{"formula": "the aqueous cleavage of the Ti-O bond of Ti(OH)3-OTi(OH)3 (a cluster model of TiO2) by acid hydrolysis with H3O⁺", "case": "2 further explicit waters, etchant at 1 mol/L, hydrolysis", "xc": "ωB97M-V/SMD//B3LYP-D4", "remark": "this method missed its lab check; the metal has fewer neighbors than in many solids, so may react far more easily than its film; the metal may hold too few waters; ωB97M-V's barriers on metals are below measured ones; forms with a further bridge, which can be much lower, were left out", "Gibbs free energy barrier at 25 °C (largest rise from the reactants or any preceding minimum) [kJ mol⁻¹]": 31.9, "lg(k/s⁻¹) per bond from Eyring theory at 25 °C and c(etchant) = 1 mol/L": 7.2}
{"formula": "attack of F⁻(aq) that cleaves the Sc–O linkage in Sc(OH)₂(H₂O)–OSi(OH)₃ (a molecular model of scandium silicate)", "case": "3 additional explicit waters, etchant concentration 1 mol L⁻¹, via initial coordination of the entering ligand to the metal, not the lowest route located", "xc": "ωB97M-V/C-PCM//B3LYP-D4", "remark": "this method missed its lab check; the metal has fewer neighbors than in many solids, so may react far more easily than its film; the metal may hold too few waters; ωB97M-V's barriers on metals are below measured ones; forms with a further bridge, which can be much lower, were left out", "Gibbs free energy barrier at 25 °C (largest rise from the reactants or any preceding minimum) [kJ mol⁻¹]": 56.9}
{"formula": "aqueous Si(OH)₃-OSi(OSiH₃)₃ + HF + H₃O⁺ reaction (Si–O cleavage, SiO₂ cluster model)", "case": "associative alternative to the most favorable pathway found, 1 M etchant as a preformed complex, 3 added explicit waters", "xc": "LC-ωPBE-D3(BJ)/SMD//B3LYP-D4", "remark": "this method missed its lab check", "Gibbs free energy barrier at 25 °C (largest rise from the reactants or any preceding minimum) [kJ mol⁻¹]": 63.8}
{"formula": "breaking of the silicon-oxygen (Si-O) bond of Si(CH₂NH₂)(OH)₂-OSiH₃, a cluster model of a low-k film or a silane monolayer, by the F⁻ anion in water", "case": "with 3 extra explicit water molecules and 1 M etchant, via an associative route", "xc": "PBE0-D3(BJ)/SMD//B3LYP-D4", "remark": "this method missed its lab check", "Gibbs free energy barrier at 25 °C (largest rise from the reactants or any preceding minimum) [kJ mol⁻¹]": 56.6, "lg(k/s⁻¹) per bond from Eyring theory at 25 °C and c(etchant) = 1 mol/L": 2.9}
{"formula": "reaction GeH₂(GeH₃)-GeH₃ + H2O (Ge-Ge cleavage, aqueous, Ge cluster model)", "case": "neat H₂O, direct path not via an adduct, 4 added explicit H₂O", "xc": "r2SCAN-D4/SMD//B3LYP-D4", "remark": "this method missed its lab check; ωB97M-V's barriers for Ge and SiGe are far above those from measured etch rates", "Gibbs free energy barrier at 25 °C (largest rise from the reactants or any preceding minimum) [kJ mol⁻¹]": 160.5, "per-bond log10 TST rate (rate in s⁻¹) in water alone at T = 25 °C": -15.3}
{"formula": "Ti(OH)F₂–OTi(OH)₃ + H₃O⁺(aq) (Ti–O acid hydrolysis, TiO₂ cluster model)", "case": "1 M etchant, +3 explicit H2O, hydrolytic cleavage", "xc": "r2SCAN-D4/SMD//B3LYP-D4", "remark": "this method missed its lab check; the metal has fewer neighbors than in many solids, so may react far more easily than its film; the metal may hold too few waters; ωB97M-V's barriers on metals are below measured ones; forms with a further bridge, which can be much lower, were left out", "Gibbs free energy barrier at 25 °C (largest rise from the reactants or any preceding minimum) [kJ mol⁻¹]": 48.0, "lg(k/s⁻¹) per bond from Eyring theory at 25 °C and c(etchant) = 1 mol/L": 4.4}
{"formula": "the aqueous cleavage of the Ga-O bond of Ga(OH)2(H2O)-OGa(OH)2(H2O) (a cluster model of Ga2O3) by acetic acid", "case": "3 further explicit waters, etchant at 1 mol/L, a path on which the metal first binds the new group", "xc": "ωB97M-V/C-PCM//B3LYP-D4", "remark": "this method missed its lab check; the metal has fewer neighbors than in many solids, so may react far more easily than its film; the metal may hold too few waters; ωB97M-V's barriers on metals are below measured ones; forms with a further bridge, which can be much lower, were left out", "Gibbs free energy barrier at 25 °C (largest rise from the reactants or any preceding minimum) [kJ mol⁻¹]": 58.0, "lg(k/s⁻¹) per bond from Eyring theory at 25 °C and c(etchant) = 1 mol/L": 2.6}
{"formula": "the aqueous cleavage of the Si-Ge bond of SiH2(OH)-Ge(SiH3)3 (a cluster model of SiGe) by HF2⁻", "case": "3 further explicit waters, etchant at 1 mol/L, associative path", "xc": "LC-ωPBE-D3(BJ)/SMD//B3LYP-D4", "remark": "this method missed its lab check; rough, as its top isn't a saddle; ωB97M-V's barriers for Ge and SiGe are far above those from measured etch rates", "Gibbs free energy barrier at 25 °C (largest rise from the reactants or any preceding minimum) [kJ mol⁻¹]": 52.9, "lg(k/s⁻¹) per bond from Eyring theory at 25 °C and c(etchant) = 1 mol/L": 3.5}
{"formula": "aqueous VO(OH)₂-OVO(OH)₂ + HF + H₃O⁺ reaction (V–O cleavage, V₂O₅ cluster model)", "case": "3 additional explicit water molecules, 1 M preassociated etchant, incoming ligand binds to the metal first", "xc": "ωB97M-V/C-PCM//B3LYP-D4", "remark": "this method missed its lab check; the metal has fewer neighbors than in many solids, so may react far more easily than its film; the metal may hold too few waters; ωB97M-V's barriers on metals are below measured ones; forms with a further bridge, which can be much lower, were left out", "Gibbs free energy barrier at 25 °C (largest rise from the reactants or any preceding minimum) [kJ mol⁻¹]": 50.0, "log10 k (Eyring, per bond, k in s⁻¹, 25 °C, 1 M preassociated etchant)": 4.0}